Simulation summary

Q: What does LDA give for GaN, layered hexagonal, buckling suppressed by constraint, cation-site dopants Mg (8.33%) and Hf (8.33%) (0% biaxial strain relative to the wurtzite phase's (0001) plane, one Ga40Mg4Hf4N48 SQS cell) (remark: not checked against measurements)?
A: The energy difference from the wurtzite film, E − E_film(wurtzite) is 437.1 meV per formula unit.

Q: What does RPBE//r²SCAN+rVV10 give for initially bare a-Al2O3 with 7.2 HCl adsorbed per nm² (surface unit cell of 1.11 nm²) (remark: a rebuilt layer, which a real surface needn't reach; one patch of a glass that a learned potential made)?
A: The vacuum level shift relative to the unmodified surface, referenced to the electrostatic potential deep in the slab is 1.07 eV.

Q: What does r²SCAN give for an In atom (bonded to 5 O; 2.63 Å from the defect) at an O vacancy (charge +2; the missing O was bonded to 2 In and 1 Ga; nearest metals Ga at 2.0 Å, In at 2.2 Å, In at 2.6 Å, In at 3.0 Å and Ga at 3.4 Å) in non-crystalline In-Ga oxide of metal composition In:Ga = 2:1 (remark: such values missed their lab check, which had only other elements; a learned potential made the glass; the sign means little, as η is near 1)?
A: The ¹¹⁵In quadrupole coupling C_Q (eQV_zz/h) is -371 MHz and the quadrupolar asymmetry parameter ηQ is 0.98.

Q: What does optB88-vdW//rev-vdW-DF2 give for Ru(cymene)(tmm) adsorbed on Ru(0001) precovered with 3.8 NH per nm² (1.59 nm² cell, cymene: p-cymene, tmm: trimethylenemethane) (remark: the same calculation in rev-vdW-DF2 missed its lab check on clean surfaces)?
A: The energy of adsorption (negative = exothermic) is -0.95 eV and the change in E_ads with respect to the pristine surface (positive = less strongly bound) is 0.79 eV.

Q: What does ωB97M-V//ωB97X-D3(BJ) give for the gas-phase dissociation TeH(SMe)⁺ → TeH + SMe⁺ (rearranged) (remark: not checked against measurements)?
A: The E_diss at 0 K is 1.77 eV.

Task: estimate the r²SCAN+rVV10 on rev-vdW-DF2 geometries result for an ordered monolayer of the sulfonic acid C4H10O3S (R-SO3H → RSO3* + ½ H2, R = butyl) on pristine (111) facet of Al (areal density 4.84 nm⁻², 1-molecule supercell) (remark: not checked against measurements; a thicker slab binds a little more weakly).
Answer: SAM formation energy per molecule vs the unfunctionalized surface and gas-phase precursor (negative if exothermic) -2.30 eV

Task: estimate the binary-encounter-Bethe (BEB) theory on G0W0 levels//ωB97X-D3(BJ) result for gaseous BO(OH) (name: hydroxooxoboron) (remark: not checked against measurements).
Answer: E(σ_max) for electron-impact ionization 94 eV

Q: What does one-shot HSE06 on r²SCAN+rVV10 orbitals and geometries give for a substrate-free HfO2 film with a thickness of 2 cation layers, cut parallel to the (111) plane of the polar Pca21 crystal (polar axis along c, 4 O per surface replaced by 2 F each, per 45 Å² cell) (remark: not checked against measurements)?
A: The energy of the parent bulk crystal relative to the bulk monoclinic (P21/c) phase is 71.9 meV per cation.